First-principles data

With r²SCAN + defect scattering theory, we obtain for a Cl interstitial in PdAl (No. 198) (remark: not checked against measurements; a host atom left its site as it relaxed) a residual resistivity in the dilute limit of 61.5 μΩ cm per at.%.
Calculations on solid Ag(C8H23Si3)(C11H20N2) (C8H23Si3 has SMILES CC[Si-]([Si](C)(C)C)[Si](C)(C)C, C11H20N2 has SMILES CC(C)(C)n1[c-][n+](C(C)(C)C)cc1) (molecular crystal, space group P-1, 2 formula units per primitive cell) with rev-vdW-DF2 (remark: this method missed its lab check on differences between like compounds; probably too high, as the crystal has no thermal expansion or disorder; a very soft mode may overstate the entropy and pressure) yield a sublimation entropy at 298 K and 1 bar of 281 J/(mol K).
Calculations on a Ga atom (bonded to 4 O; to 5 O without the defect; 3.97 Å from the defect) at interstitial H (charge -1; as H on metal; nearest metals Ga at 1.7 Å, In at 1.9 Å, Zn at 2.7 Å, In at 3.1 Å and Zn at 3.2 Å) in amorphous oxide with a metal composition of In:Ga:Zn = 1:1:2 with LAK on r²SCAN geometries (remark: such values missed their lab check; a learned potential made the glass; usually not the lowest form at this charge) yield a quadrupole coupling C_Q of ⁷¹Ga of -14.2 MHz.
With r2SCAN meta-GGA, we obtain for the As–As complex (As$_{\mathrm{Si}}$–As$_{\mathrm{Si}}$) in diamond cubic Si (in its lowest form at each charge) (remark: the pair may not be bound) a transition level above valence band (+2/+1) of 0.23 eV, a pressure coefficient of the transition level's height above the valence band (+2/+1) of 2 meV/GPa and a pressure coefficient of the transition level's depth below the conduction band (+2/+1) of -20 meV/GPa.